Within HSE06, a CaLaAsSe(11-20) slab (No. 160) (8.6 Å thick) is found to have a mean distance to the nearest neighbour of 2.886 Å, a distance between the film's outermost nuclei of 6.605 Å and a shortest distance between two atoms of 2.859 Å.